Simulation summary

Sn2S3 (001) [Pnma] contacted by W (111) [Im-3m] was studied in r²SCAN+rVV10 with HSE06 band edges (remark: this method failed a lab check: a barrier's change between two metals on one substrate), where its electron barrier equals 0.75 eV and its hole barrier equals 0.47 eV.